First-principles data

With LAK, we obtain for rocksalt TiN (ε_biax = -2% in the (111) plane) a N(E) within ~0.2 eV of E_F of 0.411 states/eV per atom, an average electron speed at the Fermi level of 7.197 10⁵ m/s, a ΔE vs. the undeformed cell of 13.81 meV per atom and a mean biaxial stress (tension positive) of -12.22 GPa. With SCAN, we obtain for BaAl3Si (I4mm) (at the lattice parameters of BaGa3Si) a N(E) within ~0.2 eV of E_F of 0.248 states/eV per atom. With r2SCAN, we obtain for CaRu2SiGe (I4mm) a N(E) within ~0.2 eV of E_F of 0.350 states/eV per atom, a Drude ħω_p (rms average over x, y and z) of 2.977 eV, an in-plane Drude plasma frequency of 3.329 eV, a ħω_p,c of 2.102 eV, a bulk resistivity × MFP, directional mean of 24.55 10⁻¹⁶ Ω m² and a resistivity–mean free path product in the basal plane of 20.26 10⁻¹⁶ Ω m². With HSE12+SOC, we obtain for TaNb2Mo5 (I4/mmm) (ε_biax = -1% in the (001) plane) a N(E) within ~0.2 eV of E_F of 0.410 states/eV per atom, a ΔE vs. the undeformed cell of 5.269 meV per atom and a mean biaxial stress (tension positive) of -5.335 GPa.